1. hexagonal Zr4AlAsN2 (P-6m2): MS-B86bl D(E) averaged from about 0.2 eV below to about 0.2 eV above EF 0.329 states/eV per atom
2. tetragonal Hf4AuGa (I422): r2SCAN D(E) averaged from about 0.2 eV below to about 0.2 eV above EF 1.117 states/eV per atom, ħω_p (directional average) 3.319 eV, Drude ħω_p (ab-plane component) 2.528 eV, unscreened plasma frequency along c 4.502 eV, orientation-averaged ρλ product 12.44 10⁻¹⁶ Ω m², in-plane ρλ product 17.45 10⁻¹⁶ Ω m²
3. Ge2TeSe6 (C2/m): r2SCAN+rVV10 D(E) averaged from about 0.2 eV below to about 0.2 eV above EF 0.150 states/eV per atom
4. W2Mo2Ru3Pt (Cmm2): HISS+SOC D(E) averaged from about 0.2 eV below to about 0.2 eV above EF 0.707 states/eV per atom
5. hexagonal HfMoC2 (P6_3/mmc): WC D(E) averaged from about 0.2 eV below to about 0.2 eV above EF 0.032 states/eV per atom
6. cubic TiAgCu4 (F-43m), +4.5% shear, axes [001] and [110]: r2SCAN+SOC D(E) averaged from about 0.2 eV below to about 0.2 eV above EF 0.652 states/eV per atom, strain energy 6.658 meV atom⁻¹, shear stress 3.525 GPa
7. monoclinic GeSbTe3 (P2_1/m), at a pressure of 2 GPa: rVV10 (remark: doubtful) D(E) averaged from about 0.2 eV below to about 0.2 eV above EF 0.608 states/eV per atom
8. tetragonal Sr2Cr2OSe2F2 (I4/mmm), at a pressure of 12 GPa: r2SCAN D(E) averaged from about 0.2 eV below to about 0.2 eV above EF 0.216 states/eV per atom, spin polarization ratio near the Fermi energy 84.15 %, highest spin magnetic moment among all atomic sites 3.236 Bohr magnetons
9. Pt2ZrS3Se3 (P3m1), at 2 GPa: optB88-vdW D(E) averaged from about 0.2 eV below to about 0.2 eV above EF 0.089 states/eV per atom
10. YHfAl6 (P-6m2): LDA D(E) averaged from about 0.2 eV below to about 0.2 eV above EF 0.298 states/eV per atom
11. orthorhombic HgSnSe (Cmme), (001) biaxial strain, ε = -2%: HSE06 D(E) averaged from about 0.2 eV below to about 0.2 eV above EF 0.108 states/eV per atom
12. fluorite-type PtAl2 (Fm-3m), -3.6% uniaxial strain along [001]: OFR2 D(E) averaged from about 0.2 eV below to about 0.2 eV above EF 0.393 states/eV per atom, mean Fermi speed 9.777 10⁵ m/s, strain energy 7.140 meV atom⁻¹, stress along the uniaxial loading direction (positive for tension) -3.892 GPa
13. trigonal silver gallium telluride (P3m1), same cell size and shape as InGaTe2: LDA D(E) averaged from about 0.2 eV below to about 0.2 eV above EF 0.752 states/eV per atom
14. tetragonal ordered W0.5Mo1.5Nb (P4/mmm): HSE06 D(E) averaged from about 0.2 eV below to about 0.2 eV above EF 0.377 states/eV per atom
15. rhombohedral CoPdNi2 (R3m), (0001) biaxial strain, ε = +1.2%: rMS-RPBEl D(E) averaged from about 0.2 eV below to about 0.2 eV above EF 1.125 states/eV per atom, mean Fermi speed 3.064 10⁵ m/s, spin polarization ratio near the Fermi energy -68.88 %, highest spin magnetic moment among all atomic sites 1.965 Bohr magnetons
16. orthorhombic WPt3 (Pmmm): PBEsol D(E) averaged from about 0.2 eV below to about 0.2 eV above EF 0.631 states/eV per atom, mean Fermi speed 5.765 10⁵ m/s, ħω_p (directional average) 6.599 eV, orientation-averaged ρλ product 7.549 10⁻¹⁶ Ω m²
17. Y3AsTe2 (P-3m1), +1.5% biaxial strain in the (0001) plane, other dimensions held: r2SCAN+SOC D(E) averaged from about 0.2 eV below to about 0.2 eV above EF 0.456 states/eV per atom, strain energy 5.895 meV atom⁻¹, half-trace of the in-plane stress tensor (compression negative) 2.173 GPa
18. hexagonal Ni3Sn (P6_3/mmc), (0001) biaxial strain, ε = -0.8%: vdW-DF3-opt1 D(E) averaged from about 0.2 eV below to about 0.2 eV above EF 0.570 states/eV per atom, strain energy 1.863 meV atom⁻¹, half-trace of the in-plane stress tensor (compression negative) -2.765 GPa
19. orthorhombic ordered Sr0.5Ca0.5AgNiSi2 (C222): HSE06 D(E) averaged from about 0.2 eV below to about 0.2 eV above EF 0.350 states/eV per atom
20. hexagonal LuCuSi (P6_3/mmc): r2SCAN D(E) averaged from about 0.2 eV below to about 0.2 eV above EF 0.344 states/eV per atom
21. orthorhombic Mo3Cu (Immm): PBEsol D(E) averaged from about 0.2 eV below to about 0.2 eV above EF 0.782 states/eV per atom, mean Fermi speed 4.049 10⁵ m/s, isotropic shear modulus μ (Hill approximation) 70.46 GPa, Hill Young's modulus EH 192.6 GPa, ħω_p (directional average) 5.493 eV, orientation-averaged ρλ product 8.120 10⁻¹⁶ Ω m²
22. tetragonal Ti2Ru3RhAl2 (P4/mmm): PBEsol D(E) averaged from about 0.2 eV below to about 0.2 eV above EF 0.308 states/eV per atom, isotropic shear modulus μ (Hill approximation) 114.5 GPa, Hill Young's modulus EH 293.7 GPa, C11 411.9 GPa, C12 130.2 GPa, C13 131.8 GPa
23. tetragonal TaGe (I4_1md), same cell size and shape as TaP: TM D(E) averaged from about 0.2 eV below to about 0.2 eV above EF 0.781 states/eV per atom, mean Fermi speed 2.549 10⁵ m/s
24. hexagonal Cr2AlB (P6_3/mmc), +1.6% [11-20] uniaxial strain: r2SCAN+rVV10 D(E) averaged from about 0.2 eV below to about 0.2 eV above EF 0.771 states/eV per atom, strain energy 2.089 meV atom⁻¹, stress along the uniaxial loading direction (positive for tension) 3.967 GPa